Calculated properties

According to GW (G0W0 from r²SCAN), tetragonal Zn2GeSiN4 (I-42m) (under uniaxial strain of -1% in the [001] direction) has a calculated direct band gap of 3.442 eV.
According to MN12-SX, monoclinic ordered Hg0.5Zn0.5Se (Cm) has a calculated direct band gap of 0.830 eV.